Simulation summary

amorphous Y2Si2O7, reaction Si-O + H2O → Si-OH + H-O of one molecule with one Si-O bond, at one 1.62 Å bond picked for a low transition state, with the attacked Si bonded to 4 O, and the leaving O to 1 Si and 2 Y at angles of 94° and 126° to the bond by r2SCAN+rVV10 (remark: barely checked against measurements; a learned potential made the glass; other bonds change too; probably about 0.2 eV too low, to judge by coupled cluster on molecules; the search is unsure in glasses with a metal; includes the molecule's move from another atom, where it may react more easily; the attacked bond doesn't fully break) => E$_{TS}$ − E(lowest state of the molecule beside the bond) 1.35 eV
methylated amorphous SiO2 (a model of SiOCH), with 2.8 Si-CH3 and 1.4 OH per nm², reaction O-H* + Ru(acac)2(CO)2 → O-Ru(acac)(CO)2* + Hacac (Ru(acac)2(CO)2 = bis(acetylacetonato)dicarbonylruthenium) at a full inhibitor layer of bis(dimethylamino)dimethylsilane (bound by SiMe2(NMe2)2 + H* → SiC4H12N* + C2H7N; 0.7 per nm²), 1.45 nm² cell by ωB97M-V//r2SCAN+rVV10 (remark: not checked against measurements; from a constrained structure, not a true saddle; one patch of a glass that a learned potential made; the slab may have a lower form) => transition-state energy relative to the separated reactants 0.43 eV, reaction barrier from the adsorbed state 1.32 eV, ΔE$_{TS}$, inhibited minus uninhibited surface, each at its best site 0.23 eV
OH-terminated amorphous Al$_{2}$O$_{3}$ (7.2 OH nm⁻²), surface Al atom (bonded to 5 O, and to O of the adsorbate; 2.0 Å below the adsorbate-free surface's top heavy atom) beside intact adsorbed MeOH, adsorbate coverage of 0.90 per nm² by r2SCAN on r2SCAN+rVV10 geometries (remark: one small patch, and a learned potential made the glass; the surface is metastable, as it has a lower form) => ground-state QTAIM charge of Al 2.52 e, final-state partial charge on Al from Bader analysis, including the charge of the core hole 2.97 e
perovskite-type SrTiO$_{3}$ in which barium replaces 1 of the strontium atoms in 4 formula units, (111) film at 0% biaxial strain, space group Pm, pseudocubic axes a ≤ b ≤ c by PBEsol (remark: the same calculation in r2SCAN+rVV10 missed its lab check; for one orientation of the dopants; the cell is polar, so this may be a frozen ferroelectric's response; r2SCAN+rVV10 missed a lab check of how strain shifts anatase's soft mode; omits the quantum motion that keeps real SrTiO3 non-polar) => frequency of the soft mode polarized along a 88 cm⁻¹, soft-mode frequency (E ∥ b) 96 cm⁻¹, ω$_{soft}$ (E ∥ c) 96 cm⁻¹, proportion of the ionic dielectric response along a arising from the soft phonon 0.65, Δε$_{soft}$/ε$_{ion}$ along b 0.31, ratio of the soft-mode dielectric strength to the ionic permittivity along c 0.31
amorphous InGaZnO$_{4}$ generated with a cooling rate of 3 K/ps, O atom (bonded to 2 Ga and 1 Zn; 3.73 Å from the defect) at interstitial H (charge -1; as H on metal; nearest metals In at 1.8 Å, Ga at 1.9 Å, Ga at 2.5 Å, Ga at 2.8 Å and In at 3.8 Å) by LAK on r2SCAN geometries (remark: such values missed their lab check; a learned potential made the glass; usually not the lowest form at this charge; includes a lasting rearrangement of the glass) => ¹⁷O quadrupolar coupling constant C_Q 2.95 MHz
rutile GeO2 (P42/mnm), vacancy of Ge next to interstitial H, charge -3, atom: Ge with 6 O at 1.76 to 2.00 Å, 2.7 Å from the defect by r2SCAN ΔSCF (remark: such values missed their lab check) => Ge 2p BE shift vs. pristine crystal -1.52 eV, Ge 2p initial-state CLS vs. defect-free bulk -1.53 eV, final-state term of the Ge 2p CLS (referenced to the defect-free bulk) 0.01 eV
gaseous Mo(O2CH), name: (formato)molybdenum by PBE0-D3(BJ)//ωB97X-D3(BJ) (remark: not checked against measurements; a ground state's spin is unsure) => EA_ad 1.02 eV, vertical detachment energy of the anion 1.52 eV
otherwise H-terminated Si(110), cell's unreacted Si-H bonds (9, held in place) around the step SiH4(g) → SiH3* + H* (at two bonded surface atoms (bare Ge and bare Ge)), 1.3 nm² surface cell by PBEsol Born charges (remark: not checked against measurements; rough, from few k-points) => pre-reaction IR intensity summed over their stretching modes, with the field perpendicular to the surface 66 km/mol
gas-phase reaction Al(C2H5)2(hfac) → Al(C2H5)2 + hfac, hfac: hexafluoroacetylacetonate by a collision-limit estimate on r2SCAN-D4//PBE0-D3(BJ) with Lindemann falloff (remark: not checked against measurements) => common logarithm of an upper bound to k in s⁻¹ at 300 °C, N$_{2}$ bath gas at 100 Pa -30.2
β-Si$_{3}$N$_{4}$, O$_\text{N}$-P$_\text{Si}$ associate, most stable geometry for each charge state by r²SCAN (remark: not checked against measurements) => min eig(P$_{ij}$), elastic dipole tensor, q = -2, E$_{F}$ − E$_{VBM}$ = 0 (positive for expansion) 5.0 eV, middle principal elastic dipole moment at charge -2, Fermi level at VBM (sign convention: positive expands the crystal) 8.4 eV, highest principal component of the elastic dipole tensor, P$_{max}$ (charge state -2, Fermi level at the valence band maximum, positive for expansion of the host) 13.1 eV
GaSb (F$\bar{4}$3m, no. 216), extrinsic (extra-plane) stacking fault on (111) by PBEsol on r2SCAN geometries => fault-induced potential step ΔV (electron potential energy), crossing towards the cation face -0.017 eV
Ag (Fm-3m), Ru on Ag's site by RPBE (remark: the same calculation in PBEsol missed its lab check) => defect relaxation volume -6.3 Å³, strain derivative of the formation energy under tensile biaxial strain in the (111) plane 34 meV/%, strain coefficient of the formation energy for uniaxial stress along [100], tension positive 5 meV/%
t-ZrO$_{2}$:Al (P42/nmc) with 6.25% Al on the cation sublattice and 1.56% charge-compensating V_O on the O sublattice, relaxed lattice parameters and positions (zero stress), one Zr$_{30}$Al$_{2}$O$_{63}$ SQS, no configurational averaging by r2SCAN+rVV10 => cell volume normalized per cation site 33.29 Å³
amorphous oxide with a metal composition of In:Ga:Zn = 3:1:2, metal atom (of those within 4 Å) whose 1s level changes most at interstitial H (charge +1) by LAK ΔSCF on r2SCAN geometries (remark: not checked against measurements; a learned potential made the glass; some sites include a lasting rearrangement of the glass) => dispersion (1 s.d.) of zinc 2p core-level shifts among the 6 such sites occupied by zinc 0.44 eV
gas-phase dissociative ionization e⁻ + Y(MeCp) → Y + MeCp⁺ + 2 e⁻ by r2SCAN-D4//ωB97X-D3(BJ) (remark: not checked against measurements; a ground state's spin is unsure; an atom's spin-orbit lowering may be too small) => thermochemical threshold at 0 K 11.45 eV
V_O defect in amorphous In-Zn oxide, In/Zn = 2/1, 168-atom model no. 4 by HISS + transition-state theory with r2SCAN prefactors (remark: a learned potential made the glass; not checked against measurements) => diffusion activation energy of the defect (charge state +2, 100–400 °C) 1.44 eV, log10 of the diffusion prefactor in cm²/s (charge +2, 100 to 400 °C) -0.1
an isolated pair of neutral V and Ge atoms, lowest electronic state found, head-on collision, by centre-of-mass energy by scalar-relativistic r2SCAN (remark: not checked against measurements; r2SCAN's free V atom has a configuration that isn't the lowest in CCSD(T)) => minimum interatomic separation R$_{min}$ in a collision at 1 eV 1.762 Å, minimum interatomic separation R$_{min}$ in a collision at 3 eV 1.665 Å, minimum interatomic separation R$_{min}$ in a collision at 10 eV 1.482 Å, minimum interatomic separation R$_{min}$ in a collision at 30 eV 1.259 Å, minimum interatomic separation R$_{min}$ in a collision at 100 eV 1.000 Å
B3-type AlN with Sb at 25% cation-site occupancy, relaxed lattice parameters and positions (zero stress), one Al$_{36}$Sb$_{12}$N$_{48}$ SQS, no configurational averaging by r2SCAN+rVV10 (remark: not checked against measurements) => ΔE relative to wurtzite 40.2 meV per formula unit
ScCp2 adsorbed on Al/Sc-terminated Al3Sc(111) by r2SCAN+rVV10//rev-vdW-DF2 (remark: the same calculation in rev-vdW-DF2 missed its lab check) => formation energy with Sc(s), CH$_{4}$(g) and H$_{2}$(g) as reference states 9.23 eV
Lu$_{2}$ReC$_{2}$ (Pnma, no. 62), r2SCAN-relaxed structure, b < a < c by PBEsol => Sharvin conductance per unit area through the (111) plane 0.313 ×10¹⁵ S/m²
gas-phase ion-pair formation e⁻ + WF5(NHtBu) → WF5⁻ + NHtBu⁺ (rearranged) + e⁻ by r2SCAN-D4//ωB97X-D3(BJ) (remark: not checked against measurements) => thermochemical threshold at 0 K 6.33 eV
nitrogen substituting for oxygen in amorphous Ga$_{2}$O$_{3}$, O site with O–Ga bonds of 1.86, 1.86 and 1.91 Å before defect formation, ε$_{F}$ at the CBM, μ = ½E(N$_{2}$) and ½E(O$_{2}$) by HISS (remark: a learned potential made the glass; not checked against measurements, and a related check on crystals missed; one site in one model) => E$_{form}$, charge state -1 2.92 eV
CoCl$_{2}$(10$\bar{1}$4) surface, top Co atom (originally bonded to 5 Cl) carrying 2 CH3CN, 1.49 nm² supercell by r2SCAN+rVV10 => Bader charge of the Co atom 1.32 e, total net charge on the ligands (Bader) 0.10 e, outward relaxation of the Co atom 0.30 Å, shortest bond distance from the Co atom to the surface 2.36 Å, number of remaining Co–surface bonds 4
t-Hf$_{0.5}$Zr$_{0.5}$O$_{2}$:Y (P42/nmc) with 12.5% Y on the cation sublattice and 3.12% charge-compensating V_O on the O sublattice, lattice-matched to the polar phase's (001) plane under -2% biaxial strain, own minimum-energy orientation, cation disorder from a single Hf$_{14}$Zr$_{14}$Y$_{4}$O$_{62}$ SQS by LDA (remark: not checked against measurements) => shortest lattice parameter of the pseudocubic cell 4.935 Å, pseudocubic lattice parameter b$_{pc}$, with a$_{pc}$ ≤ b$_{pc}$ ≤ c$_{pc}$ 5.091 Å, longest pseudocubic lattice parameter 5.110 Å
pair of neutral Ar and Cr atoms in vacuum, lowest electronic state found, head-on collision, vs. center-of-mass energy by scalar-relativistic MP2 (remark: not checked against measurements) => minimum interatomic separation R$_{min}$ in a collision at 1 eV 2.158 Å, minimum interatomic separation R$_{min}$ in a collision at 3 eV 1.859 Å, minimum interatomic separation R$_{min}$ in a collision at 30 eV 1.236 Å, minimum interatomic separation R$_{min}$ in a collision at 100 eV 0.927 Å, minimum interatomic separation R$_{min}$ in a collision at 300 eV 0.705 Å, minimum interatomic separation R$_{min}$ in a collision at 1000 eV 0.4778 Å
HfZrO$_{4}$ (Pc, no. 7), Al$_\text{Hf}$-H$_\text{i}$ associate, C1-symmetric defect in the 0 charge state, polar orthorhombic host with alternating hafnium and zirconium (001) planes by r²SCAN => H-O bond distance at the defect site 0.977 Å, H...O separation between the hydrogen of the defect and the closest acceptor it points towards 1.865 Å, average distance between the defect Al atom and 3 neighboring O atoms 1.913 Å, total spin magnetic moment 0 μB
the reaction RhF6* + AlH3* → RhF5* + AlH3F* on Rh(111) by rev-vdW-DF2 (remark: this method puts whole depositions too far uphill) => reaction energy with each species adsorbed separately -3.43 eV
an O vacancy holding two H in amorphous In-Ga-Zn oxide (In:Ga:Zn = 1:3:6) by r²SCAN (remark: a learned potential made the glass; not checked against measurements) => site-to-site standard deviation of the H incorporation energy into the vacancy from H$_{2}$ gas, per H, q = 0 (empty) and q = 0 (filled), E$_{F}$ at the CBM 0.23 eV, site-to-site standard deviation of the H incorporation energy into the vacancy from H$_{2}$ gas, per H, q = +2 (empty) and q = 0 (filled), E$_{F}$ at the CBM 0.26 eV
amorphous oxide with a metal composition of In:Ga:Zn = 2:1:3, In atom (neighbours O at 1.99, 2.03, 2.10 and 2.13 Å; nearest metal Zn at 3.16 Å; 2.36 Å from the defect) at an O vacancy (charge +2; the missing O was bonded to 1 In, 1 Ga and 2 Zn; nearest metals Zn at 2.1 Å, Zn at 2.2 Å, In at 2.4 Å, Ga at 2.5 Å and In at 3.0 Å) by HSE06 ΔSCF on r2SCAN geometries (remark: not checked against measurements; a learned potential made the glass; without the cell's charged background, about 0.2 eV higher per unit of positive charge) => In 3d binding energy relative to the average for indium in the defect-free film 0.08 eV
MoSi$_{2}$ (I4/mmm, no. 139), (100) cleavage, C11b crystal, both fracture surfaces (Mo+Si)-terminated, layer spacing 1.60 Å at the cleavage plane by RPBE on rescaled r2SCAN geometries (remark: not checked against measurements) => relaxed work of separation W$_{sep}$ in the 1×1 surface cell (both surfaces combined) 4.94 J/m^2, unrelaxed cleavage energy (total for both faces) 5.19 J/m^2, ideal cleavage strength (rigid separation, estimated at the opening where the r2SCAN stress peaks) 38.6 GPa
aqueous cleavage of the Si-H bond of SiH(SiH3)2-H (a cluster model of silicon) by HF with H3O⁺, direct reaction with 1 M pre-associated etchant without forming an adduct, 3 extra explicit solvent waters by ωB97M-V/SMD//B3LYP-D4 (remark: this method missed its lab check) => ΔE‡_elec(gas) contribution to ΔG‡ (25 °C) 74.7 kJ/mol, ΔΔG‡_solv (continuum model, 25 °C) -25.4 kJ/mol, ΔZPE‡ at 25 °C 1.2 kJ/mol, thermal enthalpy term in the activation free energy at 25 °C 1.0 kJ/mol, entropic contribution (−TΔS‡) to the Gibbs free energy of activation at 25 °C 50.1 kJ/mol
CO$_{2}$ dissociation to CO + O on Mo(110) with 7.1 preadsorbed CO per nm², supercell area of 1.12 nm² by harmonic transition-state theory on optB88-vdW//rev-vdW-DF2 (remark: the same calculation in rev-vdW-DF2 missed its lab check on clean surfaces' barriers; no saddle, as the path falls straight to the products) => log₁₀ of the forward rate constant k$_{f}$ (s⁻¹) at 200 °C 13.0, log₁₀ of the forward rate constant k$_{f}$ (s⁻¹) at 300 °C 13.1, log₁₀ of the forward rate constant k$_{f}$ (s⁻¹) at 400 °C 13.1, log10 of the backward rate constant in site⁻¹ s⁻¹ at 300 °C and unit coverages -1.7